Simulation summary

ScV2Al4 [I4/mmm], 8 GPa by PBEsol+DMFT -> theoretical band gap Eg 0.00 eV
Cs2TiWN4 [I-4] by PBEsol -> volume per atom 19.7 A^3/atom
Fe2AlSi [P4/mmm] by r2SCAN (remark: without LO-TO splitting) -> highest optical phonon frequency at Γ 384 cm^-1
MoPO5 [C2/c], 8 GPa by PBEsol -> largest local magnetic moment (spin contribution) 0.792 μ_B
Al3Se3S [R-3m] by TM -> E_f -0.75 eV atom⁻¹
Bi2SbTe3 [P-3m1], uniaxially strained by -4.5% along [0001] by vdW-DF3-opt1 -> theoretical band gap Eg 0.00 eV
TiSHCl [R3m] by rVV10 -> harmonic mean of the directional hole effective masses 1.219 mₑ, Hill shear modulus 26.17 GPa, Hill-averaged Young's modulus 66.65 GPa, elastic stiffness coefficient c11 171.5 GPa, elastic stiffness coefficient c12 54.44 GPa
CO2 [Pnma] by PBEsol -> conduction-band effective mass 0.84 mₑ
ZnHgV2O7 [C2], C2 atomic arrangement with 100% mixed pairs by HSE06 -> theoretical band gap Eg 3.44 eV
Zr6FeMg5 [Immm] by PBEsol -> E_f 0.07 eV atom⁻¹
Ni2Al3 [I4/mmm], uniaxially strained by -2.4% along [100] by r2SCAN -> volume per atom 12.4 A^3/atom
SrGeSb2O8 [C2/m] by r2SCAN -> Hill shear modulus 35.59 GPa, Hill-averaged Young's modulus 88.44 GPa, Poisson's ratio νH in the Hill approximation 0.242, polycrystalline longitudinal elastic wave velocity vl 4.506 km/s, transverse acoustic velocity vT in polycrystalline form 2.627 km/s
Cu6Fe2SnS8 [P-4m2], -1.5% biaxial strain in the (001) plane by r2SCAN (remark: not the ground state) -> a 7.478 Å, c lattice constant 5.389 Å, density ρ 4.783 g/cm³, mean distance to the closest neighbouring atom 2.285 Å, minimum distance from Fe to its nearest neighbors 2.306 Å, maximum distance from Fe to its first-shell neighbors 2.308 Å; vs experiment: unstrained Cu6Fe2SnS8 (mawsonite, P-4m2): a = 7.603, c = 5.358 Å (X-ray diffraction); unstrained Cu6Fe2SnS8 (mawsonite, P-4m2): density 4.66 g/cm³
Zr3TaSe8 [P2/m] by OFR2 (remark: doubtful: it includes the strain energy of another functional's geometry) -> relative energy vs. R-3m ordering 4.483 meV/atom
Ti2PtSe6 [C2/m] by r2SCAN-L (remark: doubtful: it includes the strain energy of another functional's geometry) -> E_f -0.92 eV atom⁻¹
HfSn2PtS8 [P3m1], biaxial ε∥ = +3.6%, (0001) plane by rev-vdW-DF2 -> volume per atom 22.7 A^3/atom
CrIr3Rh2 [Amm2] by MACE-MPA-0 (machine-learned potential) (remark: without LO-TO splitting) -> highest optical phonon frequency at Γ 259 cm^-1
LaAu4In3 [P4/mmm] by PET-OMAD-S (machine-learned potential) (remark: without LO-TO splitting) -> highest optical phonon frequency at Γ 182 cm^-1
Ti2Si [I4/mcm] by vdW-DF-cx -> theoretical band gap Eg 0.00 eV
Nb3TaC3 [R3m] by PBEsol -> E_f -0.63 eV atom⁻¹
CoPdSi4 [P4/mmm] by r2SCAN (remark: without LO-TO splitting) -> highest optical phonon frequency at Γ 397 cm^-1
BaMg2LaCu [P4/mmm] by SevenNet-l3i5 (machine-learned potential) (remark: without LO-TO splitting) -> highest optical phonon frequency at Γ 287 cm^-1
NaCdBr3 [R-3] by r2SCAN -> elastic stiffness coefficient c33 34.48 GPa, elastic stiffness coefficient c44 9.41 GPa, Poisson's ratio νH in the Hill approximation 0.339, polycrystalline longitudinal elastic wave velocity vl 2.968 km/s, transverse acoustic velocity vT in polycrystalline form 1.464 km/s, Debye temperature from elastic constants 158.9 K
BeCd4Te5 [I-4] by DD-PBE0 -> theoretical band gap Eg 1.82 eV
Ni2PdSn2 [P3m1], biaxial ε∥ = +0.5%, (0001) plane by MACE-MPA-0 (machine-learned potential) -> volume per atom 16.9 A^3/atom
Hf4CoGa [P4/mcc] by PBEsol -> theoretical band gap Eg 0.00 eV
Be2SSe [I-42d], -1% biaxial strain in the (100) plane by HSE06 -> c lattice constant 9.887 Å, density ρ 3.481 g/cm³, mean distance to the closest neighbouring atom 2.129 Å, minimum distance from S to its nearest neighbors 2.102 Å, maximum distance from S to its first-shell neighbors 2.104 Å, strain perpendicular to the (100) plane 0.760 %
MgZn5Te6 [P3m1] by MN15 -> theoretical band gap Eg 3.29 eV
Ni3Sb [P6_3/mmc] by RPA@PBEsol (remark: doubtful: it includes the strain energy of another functional's geometry) -> E_f -0.13 eV atom⁻¹; vs experiment: Ni3Sb (δ, Pmmn): formation enthalpy -75.3 kJ/mol
C10H10Au2Cl2N2O2 [P-1] by r2SCAN+rVV10 (remark: doubtful) -> harmonic mean of the directional hole effective masses 5.272 mₑ
ScMnFe2C [P4/mmm] by PET-OMat-S (machine-learned potential) -> Hill shear modulus 72.77 GPa, Hill-averaged Young's modulus 191.5 GPa, elastic stiffness coefficient c11 297.9 GPa, elastic stiffness coefficient c12 116.0 GPa, elastic stiffness coefficient c13 102.6 GPa, elastic stiffness coefficient c33 322.9 GPa
Mo4NiGaS8 [F-43m] by PBEsol -> volume per atom 16.9 A^3/atom